Calculated properties

According to HSE06, interstitial C in α-Al2O3 (R-3c) (charge +1, spin 1/2, about C1 symmetry, nucleus: O with 4 Al at 1.86 to 1.91 Å, 2.36 Å from the atom with the most spin) (remark: this charge is never the stable one) has a ¹⁷O A-tensor eigenvalue of smallest magnitude of -9.66 MHz, a ¹⁷O HFC principal value Aii (second largest in magnitude) of -10.2 MHz, a ¹⁷O A-tensor eigenvalue of largest magnitude of -20.9 MHz and a core-polarization contribution to the ¹⁷O isotropic hyperfine coupling constant of 2.29 MHz. According to HSE06, the Al_Hf–F_i complex in baddeleyite-type hafnium(IV) oxide (charge -1, spin 1/2, about C1 symmetry, nucleus: O with 3 Hf at 2.06 to 2.13 Å, 2.49 Å from the atom with the most spin) (remark: this charge is never the stable one) has a ¹⁷O A-tensor eigenvalue of smallest magnitude of -0.46 MHz, a ¹⁷O HFC principal value Aii (second largest in magnitude) of -0.59 MHz, a ¹⁷O A-tensor eigenvalue of largest magnitude of -18.6 MHz and a core-polarization contribution to the ¹⁷O isotropic hyperfine coupling constant of 4.80 MHz. According to HSE06, B on Si's site next to Mg on Si's site in alpha-quartz SiO2 (P3221) (charge -2, spin 1/2, about C1 symmetry, nucleus: O with 1 B at 1.47 Å and 1 Mg at 2.00 Å, with the most spin) has a ¹⁷O A-tensor eigenvalue of smallest magnitude of 85.0 MHz, a ¹⁷O HFC principal value Aii (second largest in magnitude) of 85.6 MHz, a ¹⁷O A-tensor eigenvalue of largest magnitude of -315 MHz and a core-polarization contribution to the ¹⁷O isotropic hyperfine coupling constant of 111 MHz. At the HSE06 level, the Ni_Zn defect in B4 zinc monoxide (charge +1, spin 3/2, about C3v symmetry, nucleus: O with 4 Zn at 1.96 to 1.98 Å, 4.94 Å from the atom with the most spin, mean of 3 alike) shows a ¹⁷O A-tensor eigenvalue of smallest magnitude of -0.10 MHz, a ¹⁷O HFC principal value Aii (second largest in magnitude) of -0.11 MHz, a ¹⁷O A-tensor eigenvalue of largest magnitude of -1.04 MHz and a core-polarization contribution to the ¹⁷O isotropic hyperfine coupling constant of 0.19 MHz. According to HSE06, a vacancy of In in bixbyite In2O3 (Ia-3) (charge -2, spin 1/2, on the In site with 6 O at a mean 2.19 Å, about C1 symmetry, nucleus: O with 3 In at 2.09 to 2.15 Å, 3.04 Å from the atom with the most spin) (remark: this charge is never the stable one) has a ¹⁷O A-tensor eigenvalue of smallest magnitude of -2.55 MHz, a ¹⁷O HFC principal value Aii (second largest in magnitude) of -2.60 MHz, a ¹⁷O A-tensor eigenvalue of largest magnitude of -24.7 MHz and a core-polarization contribution to the ¹⁷O isotropic hyperfine coupling constant of 6.28 MHz. According to HSE06, the Al_Ti defect in anatase titanium(IV) oxide (charge +1, spin 1, about Cs symmetry, nucleus: O with 3 Ti at 1.91 to 2.00 Å, 2.73 Å from the atom with the most spin, mean of 2 alike) (remark: a lower, rearranged state exists) has a ¹⁷O A-tensor eigenvalue of smallest magnitude of -1.04 MHz, a ¹⁷O HFC principal value Aii (second largest in magnitude) of -1.09 MHz, a ¹⁷O A-tensor eigenvalue of largest magnitude of -10.0 MHz and a core-polarization contribution to the ¹⁷O isotropic hyperfine coupling constant of 2.44 MHz. At the HSE06 level, C on O's site next to a vacancy of O in HfZrO4 (Pc) (polar orthorhombic phase, Hf and Zr in alternate (001) planes, charge +3, spin 1/2, on the O site with 1 Hf and 2 Zr at a mean 2.11 Å and the O site with 2 Hf and 1 Zr at a mean 2.11 Å, about C1 symmetry, nucleus: O with 2 Hf at 2.13 to 2.28 Å and 2 Zr at 2.16 to 2.22 Å, 2.69 Å from the atom with the most spin) shows a ¹⁷O A-tensor eigenvalue of smallest magnitude of -0.48 MHz, a ¹⁷O HFC principal value Aii (second largest in magnitude) of -0.74 MHz, a ¹⁷O A-tensor eigenvalue of largest magnitude of -17.3 MHz and a core-polarization contribution to the ¹⁷O isotropic hyperfine coupling constant of 4.34 MHz. At the HSE06 level, the Mg_Zn–Zn_Ga complex in indium gallium zinc oxide (#10) (Ga and Zn ordered in rows, charge 0, spin 1/2, about C1 symmetry, nucleus: O with 1 Ga at 1.94 Å, 1 Mg at 2.04 Å and 1 Zn at 2.08 Å, with the most spin) shows a ¹⁷O A-tensor eigenvalue of smallest magnitude of 67.6 MHz, a ¹⁷O HFC principal value Aii (second largest in magnitude) of 69.3 MHz, a ¹⁷O A-tensor eigenvalue of largest magnitude of -290 MHz and a core-polarization contribution to the ¹⁷O isotropic hyperfine coupling constant of 102 MHz. According to HSE06, the v_O–v_O complex in C-type yttrium sesquioxide (charge -1, spin 1/2, about C2 symmetry, nucleus: O with 4 Y at 2.22 to 2.30 Å, 4.54 Å from the atom with the most spin, mean of 2 alike) has a ¹⁷O A-tensor eigenvalue of smallest magnitude of -4.65 MHz, a ¹⁷O HFC principal value Aii (second largest in magnitude) of -4.85 MHz, a ¹⁷O A-tensor eigenvalue of largest magnitude of -9.21 MHz and a core-polarization contribution to the ¹⁷O isotropic hyperfine coupling constant of 0.83 MHz. According to HSE06, the Cl_O defect in monoclinic zirconium(IV) oxide (charge +2, spin 1/2, on the O site with 3 Zr at a mean 2.09 Å, about C1 symmetry, nucleus: O with 3 Zr at 2.05 to 2.18 Å, 2.62 Å from the atom with the most spin) (remark: this charge is never the stable one) has a ¹⁷O A-tensor eigenvalue of smallest magnitude of -1.07 MHz, a ¹⁷O HFC principal value Aii (second largest in magnitude) of -1.48 MHz, a ¹⁷O A-tensor eigenvalue of largest magnitude of -32.1 MHz and a core-polarization contribution to the ¹⁷O isotropic hyperfine coupling constant of 8.65 MHz. According to HSE06, the v_Hf–H_i complex in hafnon (hafnium(IV) silicate) (charge 0, spin 1/2, about C1 symmetry, nucleus: O with 1 Si at 1.70 Å and 1 Hf at 2.40 Å, with the most spin) (remark: this charge is never the stable one) has a ¹⁷O A-tensor eigenvalue of smallest magnitude of 89.0 MHz, a ¹⁷O HFC principal value Aii (second largest in magnitude) of 92.2 MHz, a ¹⁷O A-tensor eigenvalue of largest magnitude of -303 MHz and a core-polarization contribution to the ¹⁷O isotropic hyperfine coupling constant of 110 MHz. According to HSE06, the Fe_Ga–H_i complex in β-gallium sesquioxide (#12) (charge +1, spin 5/2, on the Ga site with 6 O at a mean 2.00 Å, about Cs symmetry, nucleus: O with 1 H at 1.05 Å, 2 Ga at 1.93 Å and 1 Fe at 2.16 Å, 2.16 Å from the atom with the most spin) has a ¹⁷O A-tensor eigenvalue of smallest magnitude of -7.59 MHz, a ¹⁷O HFC principal value Aii (second largest in magnitude) of -7.62 MHz, a ¹⁷O A-tensor eigenvalue of largest magnitude of -13.9 MHz and a core-polarization contribution to the ¹⁷O isotropic hyperfine coupling constant of 1.17 MHz. According to HSE06, the N_O–v_La complex in A-lanthanum sesquioxide (charge +1, spin 1/2, on the O site with 4 La at a mean 2.39 Å, about C1 symmetry, nucleus: O with 1 N at 1.37 Å and 3 La at 2.55 to 2.58 Å, 1.37 Å from the atom with the most spin) has a ¹⁷O A-tensor eigenvalue of smallest magnitude of 9.01 MHz, a ¹⁷O HFC principal value Aii (second largest in magnitude) of 11.2 MHz, a ¹⁷O A-tensor eigenvalue of largest magnitude of -64.4 MHz and a core-polarization contribution to the ¹⁷O isotropic hyperfine coupling constant of 18.6 MHz.